Simulation summary

* GaO (Pbca), gap: G0W0, wavelength: 589, thickness: 500: G0W0 from r²SCAN computed G0W0 band gap to which the spectrum is shifted 3.81 eV
* Ta$_2$O$_3$Cl$_3$ (P4/mmm), gap: G0W0, wavelength: 444, thickness: 500: G0W0 from r²SCAN computed G0W0 band gap to which the spectrum is shifted 2.64 eV
* DyHfN$_2$I (P3m1): G0W0 from r²SCAN (remark: 4f levels left out) computed G0W0 band gap to which the spectrum is shifted 2.65 eV, computed G₀W₀ gap 2.65 eV
* NaGaAs$_4$ (Pnma), gap: G0W0, wavelength: 589, thickness: 30: G0W0 from r²SCAN computed G0W0 band gap to which the spectrum is shifted 1.05 eV, computed G₀W₀ gap 1.05 eV
* AlSbO4 (I41md): G0W0 from r²SCAN computed G0W0 band gap to which the spectrum is shifted 4.49 eV, computed G₀W₀ gap 4.49 eV
* NaAgF$_4$ (I4/mcm), gap: G0W0, wavelength: 193, thickness: 500: G0W0 from r²SCAN computed G0W0 band gap to which the spectrum is shifted 5.18 eV
* dysprosium sesquisulfide (Pnma), gap: G0W0, wavelength: 589, thickness: 500: G0W0 from r²SCAN (remark: 4f levels left out) computed G0W0 band gap to which the spectrum is shifted 1.93 eV, computed G₀W₀ gap 1.93 eV; vs observed: band gap 1.77 eV (orthorhombic)
* Hf8O15 (Imm2): G0W0 from r²SCAN computed G0W0 band gap to which the spectrum is shifted 2.76 eV, computed G₀W₀ gap 2.76 eV
* InWO$_4$ (C2/m): G0W0 from r²SCAN computed G0W0 band gap to which the spectrum is shifted 2.11 eV, computed G₀W₀ gap 2.11 eV
* MgPdO$_3$ (R$\bar{3}$), gap: G0W0, wavelength: 193, thickness: 500: G0W0 from r²SCAN computed G0W0 band gap to which the spectrum is shifted 3.25 eV
* K$_6$(XeO$_6$)(O$_2$) (P$\bar{1}$): G0W0 from r²SCAN computed G0W0 band gap to which the spectrum is shifted 3.87 eV, computed G₀W₀ gap 3.87 eV